Simulation summary

According to r²SCAN ΔSCF on r²SCAN+rVV10 geometries, an O atom (in a molecule with no bond to the surface; bonded to C and Si; accepting an H bond from O) of intact adsorbed SiMe3(OMe) on hydroxylated α-cristobalite SiO₂(101) (single silanols, 4.9 OH/nm²) (coverage 0.61 × 10¹⁴ cm⁻²) (remark: its lab check passed, but had no case like this) has an O 1s binding energy (referenced to the vacuum level of the adsorbate-free surface, calibrated to one measured line) of 538.03 eV, an O 1s relative binding energy (substrate line set to zero) of 0.06 eV, an initial-state term of ΔE_B(O 1s) relative to the substrate line of 0.08 eV and a final-state (screening) contribution to the O 1s binding energy shift from the substrate line of -0.02 eV.